Computed values

PET-MAD, on structures that it relaxed and DFT didn't run on tetragonal BaTaN2 (space group P4/nmm), (001) facet (remark: on (001), N next to Ba, H to N) finished: energy of NH3's fragments side by side by a learned potential, which relaxed the structures = -0.48 eV